Simulation summary

compound	symmetry	case	theory	result
PtZnSeTe	P4/mmm, #123	under uniaxial strain of -2.4% in the [110] direction	DFT-r2SCAN	average strain perpendicular to the loading direction 0.526 %
Ge5Si7	P3m1	-	HSE06@PBE	calculated band gap 0.79 eV
ordered PtGe0.5Si0.5	Pmc21, #26	under +3.38% shear between [001] and [100]	RPBE	density of electronic states g(E) within roughly 0.2 eV on either side of the Fermi level 0.234 states/eV per atom
CoNiGeSi	P21	+0.8% biaxial strain in the (001) plane	SevenNet-l3i5 (machine-learned potential)	energy relative to the unstrained structure 0.685 meV per atom; mean in-plane stress σ∥ (positive = tensile) 1.130 GPa